When the W-Al pair (W_Hf–Al_Hf) in monoclinic HfO₂ (P2₁/c, No. 14) (lowest formation energy configuration for each q) is calculated with r²SCAN (remark: not checked against measurements), the relaxation volume (charge +1, Fermi level at the valence band top) is -9.2 Å³, the relaxation volume (charge +1, Fermi level at the conduction band bottom) is -8.3 Å³, the slope of the formation energy with tensile biaxial strain in the (001) plane (charge +1, Fermi level at the valence band top) is 294 meV/% and the slope of the formation energy with tensile strain under uniaxial stress along [100] (charge +1, Fermi level at the valence band top) is 98 meV/%.

When the etch step COF2(g) → COF (on 1 P) + F (on 1 Ga) (COF2 breaking its C-F bond) on clean GaP(110) (cell area 1.25 nm²) is calculated with HSE06-D3(BJ)//r2SCAN+rVV10 (remark: not checked against measurements), the reaction energy (from the separated reactants to the product) is -1.10 eV.

When Al on Ge's site next to a vacancy of O in alpha-quartz GeO2 (P3121) (charge +1, atom: Al with 4 O at 1.70 to 1.97 Å, part of the defect) is calculated with r2SCAN ΔSCF (remark: such values missed their lab check, which had only other elements), the core-level Al 2p binding-energy shift (relative to Al on Ge's site at charge -1) is 1.81 eV, the initial-state part of the Al 2p shift (relative to Al on Ge's site at charge -1) is 1.79 eV and the final-state (screening) part of the Al 2p shift (relative to Al on Ge's site at charge -1) is 0.02 eV.

When a C atom (bonded to 2 H and 2 C; one of 2 alike) of intact adsorbed tricarbonyl(1,3-cyclohexadiene)ruthenium on clean (111) surface of copper (coverage 1.14 × 10¹⁴ cm⁻²) is calculated with r2SCAN ΔSCF on r2SCAN+rVV10 geometries (remark: not checked against measurements; partly dissociated, with a bond stretched by over 18%; at best metastable, as a reacted form is lower), the initial-state part of the C 1s shift (relative to C bonded to 2 H and 2 C in gaseous Ru(chd)(CO)3, after adding the adsorbate-free surface's work function) is 0.80 eV.